| formula | space group | system | functional | ΔEf [eV per atom] | measured |
|---|---|---|---|---|---|
| ordered RhSn0.5Ge0.5 | #14 | - | r²SCAN | -0.55 | - |
| ScCoNiSn | F-43m | - | r²SCAN | -0.47 | - |
| Y4CuS3 | R-3m | - | r²SCAN | -1.74 | - |
| ZnAg2GeTe4 | #82 | - | HSE06+D3 | -0.18 | - |
| La6Ir2Cu | P-31m | - | r²SCAN | -0.43 | - |
| VPt7Ca8F48 | #148 | - | r²SCAN0 | -2.81 | - |
| Pt2CoTi | #123 | - | r²SCAN | -0.76 | - |
| Sc4Ge3 | #220 | - | r²SCAN | -0.93 | - |
| Al16Pb7AgTe32 | #97 | - | HSEsol | -0.49 | - |
| Sr2Bi2O5 | Pnma | - | r²SCAN | -2.13 | - |
| Sn2Nb3Hf3 | #155 | - | r²SCAN | -0.21 | - |
| W7RuS16 | #38 | - | HSE06+D3 | -0.80 | - |
| PtRbAs | #14 | - | r²SCAN | -0.64 | - |
| Y3GaTe2 | Immm | - | r²SCAN | -1.32 | - |
| InMn3N | #221 | - | GGA-PBEsol | -0.19 | - |
| Eu4As2O | #139 | - | r²SCAN | -1.86 | - |
| Zr32C31 | #221 | - | r²SCAN | -1.00 | - |
| Os3CeB2 | #191 | - | r²SCAN | -0.40 | - |
| Zn16AsSe15 | Cm | - | r²SCANh | -0.82 | - |
| CuSi35C36 | #156 | - | r²SCAN | -0.22 | - |
| CuBi2KS4 | #36 | - | r²SCAN | -0.65 | - |
| NaAlS2O8 | #12 | - | r²SCAN | -2.02 | - |
| Ni4CoLa | #65 | - | r²SCAN | -0.17 | Ni4CoLa (CaCu5 type, P6/mmm): formation enthalpy = -147.3 kJ/mol (298 K) |
| Zr8C4N3 | C2/m | - | GGA-PBEsol | -1.34 | - |
| SnCd2O4 | #148 | - | r²SCAN | -1.40 | - |
| PtSr3Sb2 | #62 | - | r²SCAN+rVV10 | -1.16 | - |
| In2SiTe6 | #15 | - | r²SCAN+rVV10 | -0.16 | - |
| RhBi17Y6O36 | #1 | - | r²SCAN | -1.83 | - |
| GdIrSb | Pnma | - | r²SCAN+rVV10 | -0.98 | - |
| Ba8Sr8Ga16O39(O2) | P1 | no spin | r²SCAN | -2.51 | - |
| beta-SnF2 | P212121 | - | r²SCAN+rVV10 | -2.43 | SnF2 (C2/c): formation enthalpy = -648.5 kJ/mol (298.15 K) |
| La3RhSe2 | I4/mmm | - | r²SCAN | -1.73 | - |